Computed values

non-crystalline SiO₂ carrying 4.1 Si-CH₃ terminations per nm² of surface, C atom (in C3H6O; bonded to 3 H and C; one of 2 alike) of reacted acetone (turned into C4H9O (with CH3 from the slab, on Si)), coverage = 0.69/nm2
functional: HSE06 ΔSCF on r2SCAN+rVV10 geometries
remark: its lab check passed, but had no case like this; one small patch, and a learned potential made the glass; other products may be lower
C 1s BE (vs. E_vac of the adsorbate-free surface, one-point calibration to experiment): 289.90 eV

Mo(110), with half a layer of O in threefold hollows (2×1), C atom (in C8H8O2Ru; bonded to 2 H and 2 C; one of 2 alike) of reacted tricarbonyl(1,3-cyclohexadiene)ruthenium (split into C8H8O2Ru (on Mo and O) and CO (on Mo)), coverage 0.89 per nm²
functional: r2SCAN ΔSCF on r2SCAN+rVV10 geometries
remark: its lab check passed, but had no case like this; other products may be lower
EB(C 1s) (EF = 0, calibrated to one experimental line): 284.33 eV

bare Ru(0001), C atom (bonded to H, 2 C and Hf, and to Ru of the surface) of intact adsorbed HfCp2Cl2, coverage 0.99 per nm²
functional: PBEsol ΔSCF on r2SCAN+rVV10 geometries
remark: its lab check passed, but had no case like this; at best metastable, as a reacted form is lower
EB(C 1s) (EF = 0, calibrated to one experimental line): 284.68 eV

hydroxylated α-Al2O3(0001), with 15.3 bridging OH per nm², C atom (bonded to H and 2 C; one of 5 alike) of intact adsorbed MgCp2, coverage 0.73 per nm²
functional: r2SCAN ΔSCF on r2SCAN+rVV10 geometries
remark: its lab check passed, but had no case like this; partly dissociated, with a bond stretched by over 18%
C 1s BE (vs. E_vac of the adsorbate-free surface, one-point calibration to experiment): 287.19 eV

β-Si3N4(0001) with 6.0 NH2 and 6.0 NH per nm², C atom (in C4H10Al; bonded to 2 H, C and Al; one of 2 alike) of the adsorbed product of the step N-H* + AlEt3 → N-AlEt2* + C2H6, coverage 0.67 per nm²
functional: r2SCAN ΔSCF on r2SCAN+rVV10 geometries
remark: its lab check passed, but had no case like this; the product may have lower forms
C 1s BE (vs. E_vac of the adsorbate-free surface, one-point calibration to experiment): 286.82 eV

bare Cu(111) slab, C atom (in C6H16NSi; bonded to H, N and 2 C; one of 2 alike) of reacted SiH3(NiPr2) (split into C6H16NSi (on Cu) and H (on Cu)), coverage = 1.14/nm2
functional: r2SCAN ΔSCF on r2SCAN+rVV10 geometries
remark: its lab check passed, but had no case like this; other products may be lower; the hole is probably overscreened in this small cell; a charge-transfer final state, so the main line may lie higher
EB(C 1s) (EF = 0, calibrated to one experimental line): 286.05 eV

bare Ir(111) slab, C atom (in CH3Zn; bonded to 3 H and Zn) of reacted ZnMe2 (split into CH3Zn (on Ir) and CH3 (on Ir)), coverage = 0.98/nm2
functional: RPBE ΔSCF on r2SCAN+rVV10 geometries
remark: its lab check passed, but had no case like this; other products may be lower; a charge-transfer final state, so the main line may lie higher
EB(C 1s) (EF = 0, calibrated to one experimental line): 282.75 eV

Si(100)-(2×1), with one H on each dimer atom, C atom (in C7H10Ru; bonded to H, 2 C and Ru; one of 4 alike) of the adsorbed product of the step Si-H* + Ru(EtCp)(dmpd) → Si-Ru(EtCp)* + Hdmpd (dmpd = 2,4-dimethylpentadienyl), coverage 0.85 per nm²
functional: r2SCAN ΔSCF on r2SCAN+rVV10 geometries
remark: its lab check passed, but had no case like this; the product may have lower forms
C 1s BE (vs. E_vac of the adsorbate-free surface, one-point calibration to experiment): 289.72 eV

gaseous (cyclopentadienyl)trimethoxotitanium (TiCp(OMe)3), C atom (bonded to H, 2 C and Ti; one of 5 alike), isolated molecule
functional: HSE06 ΔSCF on r2SCAN+rVV10 geometries
C 1s photoelectron peak position on a vacuum-referenced binding-energy scale calibrated with one experimental line: 290.37 eV
XPS chemical shift of C 1s vs. C bonded to 4 H in CH₄(g): -0.47 eV

bare W(110) slab, C atom (bonded to 2 H and 2 C) of intact adsorbed (2,4-dimethylpentadienyl)(ethylcyclopentadienyl)ruthenium, coverage = 0.88/nm2
functional: PBEsol ΔSCF on r2SCAN+rVV10 geometries
remark: its lab check passed, but had no case like this; partly dissociated, with a bond stretched by over 18%
EB(C 1s) (EF = 0, calibrated to one experimental line): 285.03 eV

H-terminated Si₀.₅Ge₀.₅(100)-(2×1) (one H per dimer atom), C atom (in CH3In; bonded to 3 H and In) of reacted InMe3 (split into CH3In (on Ge) and 2 × CH3 (on Si)), coverage = 0.82/nm2
functional: PBEsol ΔSCF on r2SCAN+rVV10 geometries
remark: its lab check passed, but had no case like this; one random arrangement of the alloy; other products may be lower
C 1s BE (vs. E_vac of the adsorbate-free surface, one-point calibration to experiment): 288.38 eV

HfO₂(001) (monoclinic, hydroxylated, bridging OH at 7.6 nm⁻²), C atom (in C6H18HfN3; bonded to 3 H and N; one of 6 alike) of the adsorbed product of the step O-H* + Hf(NMe2)4 → O-Hf(NMe2)3* + HNMe2, coverage = 0.95/nm2
functional: PBEsol ΔSCF on r2SCAN+rVV10 geometries
remark: its lab check passed, but had no case like this; the product may have lower forms
C 1s BE (vs. E_vac of the adsorbate-free surface, one-point calibration to experiment): 290.42 eV

bare amorphous InGaZnO4, C atom (in C4H10Ga; bonded to 3 H and C; one of 2 alike) of reacted GaEt3 (split into C4H10Ga (on O) and C2H5 (on Ga)), coverage 0.86 per nm²
functional: HSE06 ΔSCF on r2SCAN+rVV10 geometries
remark: its lab check passed, but had no case like this; one small patch, and a learned potential made the glass; other products may be lower
C 1s BE (vs. E_vac of the adsorbate-free surface, one-point calibration to experiment): 289.88 eV

bare, unpassivated (110) RuAl, C atom (bonded to 3 H and N) of intact adsorbed HNEtMe, coverage = 1.00/nm2
functional: PBEsol ΔSCF on r2SCAN+rVV10 geometries
remark: its lab check passed, but had no case like this
EB(C 1s) (EF = 0, calibrated to one experimental line): 285.70 eV

clean C54 TiSi₂(001) surface, C atom (bonded to H and 2 C; one of 2 alike) of intact adsorbed HfCp(NMe2)3, coverage = 0.64/nm2
functional: PBEsol ΔSCF on r2SCAN+rVV10 geometries
remark: its lab check passed, but had no case like this; the thin slab distorts; the surface is metastable, as it has a lower form; partly dissociated, with a bond stretched by over 18%
EB(C 1s) (EF = 0, calibrated to one experimental line): 284.33 eV

gaseous propionic acid (EtCOOH), C atom (bonded to 2 H and 2 C), in the isolated-molecule limit
functional: r2SCAN ΔSCF on r2SCAN+rVV10 geometries
C 1s photoelectron peak position on a vacuum-referenced binding-energy scale calibrated with one experimental line: 291.43 eV
XPS chemical shift of C 1s vs. C bonded to 4 H in CH₄(g): 0.59 eV
C 1s BE shift, initial-state part (reference: C bonded to 4 H in gas-phase CH₄): 1.19 eV
final-state effect on the C 1s core-electron binding energy shift from C bonded to 4 H in gaseous CH₄: -0.60 eV

gaseous benzotriazole, C atom (bonded to H and 2 C; C-C 1.38 to 1.39 Å), in the isolated-molecule limit
functional: HSE06 ΔSCF on r2SCAN+rVV10 geometries
C 1s photoelectron peak position on a vacuum-referenced binding-energy scale calibrated with one experimental line: 290.80 eV
XPS chemical shift of C 1s vs. C bonded to 4 H in CH₄(g): -0.04 eV

gaseous triisopropoxooxovanadium (VO(OiPr)3), C atom (bonded to H, O and 2 C; one of 3 alike), isolated molecule
functional: r2SCAN ΔSCF on r2SCAN+rVV10 geometries
remark: its lab check passed, but lacked some of these elements
C 1s photoelectron peak position on a vacuum-referenced binding-energy scale calibrated with one experimental line: 291.95 eV
XPS chemical shift of C 1s vs. C bonded to 4 H in CH₄(g): 1.11 eV
C 1s BE shift, initial-state part (reference: C bonded to 4 H in gas-phase CH₄): 2.23 eV
final-state effect on the C 1s core-electron binding energy shift from C bonded to 4 H in gaseous CH₄: -1.12 eV